Computed values

α-cristobalite SiO2(101) surface with 4.9 single silanol groups per nm², band of the Hf-O stretch of OH bonded to Hf (mixed with the bend of OH bonded to Hf; the 2nd highest in wavenumber of 3 such; one mode per cell) at the reacting site before the step Hf-O-H* + AlMe3 → Hf-O-AlMe2* + CH4 (earlier: HfCl4 binds at O-H and loses Cl as HCl, then H2O replaces the grafted group's Cl with OH, releasing HCl (three times)), 1.6 nm² surface cell by rev-vdW-DF2 (remark: such values missed their lab check in r2SCAN+rVV10; less sure, as it couples to atoms that were held) → harmonic vibrational frequency 609 cm^-1